Computed values

compound	case	theory	remark	result
a-In–Ga–Zn–O with cation ratio In:Ga:Zn = 1:1:2	O atom (bonded to 4 Zn; 3.39 Å from the defect) at interstitial H (charge +1; as a hydroxyl; nearest metals Zn at 2.3 Å, Zn at 2.4 Å, Ga at 2.8 Å, Zn at 3.1 Å and Ga at 3.2 Å)	LAK on r2SCAN geometries	such values missed their lab check; a learned potential made the glass	nuclear quadrupole coupling constant C_Q of ¹⁷O -2.76 MHz
surface reaction SiH3N(CH3)2(ads) → SiH2N(CH3)2(ads) + H(ads) on Co/Si-terminated CoSi(100) initially covered with CO at 3.4 per nm²	surface cell area 1.17 nm²	harmonic transition-state theory on optB88-vdW//rev-vdW-DF2	the same calculation in rev-vdW-DF2 missed its lab check on clean surfaces' barriers; an adsorbed state may be short-lived; it may split as it lands; may be too fast, as any rise to the separated fragments isn't counted	log10 k_fwd (s⁻¹) at 200 °C 12.3; log10 k_fwd (s⁻¹) at 300 °C 12.5; log10 k_fwd (s⁻¹) at 400 °C 12.6